Crystal & Symmetry & System & Functional & Remark & Result \\
\hline
Si & Fd-3m & Ag_i at the 90° Shockley partial, Burgers vector 1/6⟨112⟩, line along ⟨110⟩, glide plane (111), core structure: glide set, with the double-period reconstruction, one defect per 15.4 Å of line & HSE06 on r²SCAN geometries & the same calculation in r2SCAN missed its lab check & binding energy to the dislocation (positive if they attract, Fermi level 0.09 eV above the valence band) 1.00 eV; binding energy to the dislocation (positive if they attract, Fermi level 0.97 eV above the valence band) 1.07 eV \\
SiC & P6$_{3}$mc & Si-site Sn at an a-type TED, 4H stacking, [0001] line with b = 1/3⟨11-20⟩, glide on (1-100), lowest-energy reconstruction found for the core, single defect per 10.1 Å length of dislocation & HSE06 on r²SCAN geometries & the same calculation in r2SCAN missed its lab check in Si; may not be converged with the cell's size; a better reconstructed core would probably bind less & binding energy to the dislocation (positive if they attract, Fermi level 0.97 eV above the valence band) 2.40 eV; binding energy to the dislocation (positive if they attract, Fermi level 1.89 eV above the valence band) 2.40 eV \\
GaAs & F-43m & Cu_i at the Ga core of the Lomer edge dislocation, Burgers vector 1/2⟨110⟩, line along ⟨110⟩, glide plane (001), core structure: 5/7 ring, one defect per 16.0 Å of line & dielectric-dependent r²SCAN hybrid on r²SCAN geometries & the same calculation in r2SCAN missed its lab check in Si; includes the potential of a charged line, which depends on the cell; the crystal between the cell's cores is strongly sheared & binding energy to the dislocation (positive if they attract, charge +1) 0.89 eV \\